First-principles data

compound & space group & case & method & result & lab value \\
\hline
SbTa$_{2}$Ti & P4$_{2}$/mmc, #131 & - & r2SCAN & density of states N(E) averaged over approximately E$_{F}$ ± 0.2 eV 1.045 states/eV per atom & - \\
MoNbPt$_{4}$ & Pmmm, #47 & - & optB86b-vdW & density of states N(E) averaged over approximately E$_{F}$ ± 0.2 eV 0.601 states/eV per atom & - \\
CuRhTi & C2/c, #15 & +4.5% biaxial strain in the (010) plane, other dimensions held & r2SCAN+D3(BJ)-ATM & density of states N(E) averaged over approximately E$_{F}$ ± 0.2 eV 0.504 states/eV per atom; energy relative to the unstrained structure 69.39 meV per atom; mean in-plane normal stress in the tension-positive convention 15.95 GPa & - \\
L12 MnNi$_{3}$ & Pm-3m, #221 & -1.6% biaxial strain in the (001) plane & HSE06 & density of states N(E) averaged over approximately E$_{F}$ ± 0.2 eV 0.305 states/eV per atom; spin polarisation near the Fermi level -21.77 %; largest on-site spin moment 3.926 μB; energy relative to the unstrained structure 3.158 meV per atom; mean in-plane normal stress in the tension-positive convention -3.215 GPa & unstrained MnNi3 (Pm-3m): ordered moment 3.2 μB (for Mn, ordered alloy) \\
tantalum hemicarbide (Ta$_{2}$C) & Pnnm, #58 & - & PBEsol & density of states N(E) averaged over approximately E$_{F}$ ± 0.2 eV 0.289 states/eV per atom; direction-averaged Drude plasma frequency 3.384 eV; directionally averaged resistivity–mean free path product 20.97 10⁻¹⁶ Ω m² & - \\
Ru$_{4}$TaTi$_{3}$ & P4/mmm, #123 & - & HSE06 & density of states N(E) averaged over approximately E$_{F}$ ± 0.2 eV 0.225 states/eV per atom & - \\
AlCaGe$_{2}$In & P3m1, #156 & - & HSE06 & density of states N(E) averaged over approximately E$_{F}$ ± 0.2 eV 0.071 states/eV per atom & - \\
AuRuSnTi & I-4m2, #119 & - & LDA & density of states N(E) averaged over approximately E$_{F}$ ± 0.2 eV 0.858 states/eV per atom; avg. Fermi velocity v$_{F}$ 2.416 10⁵ m/s & - \\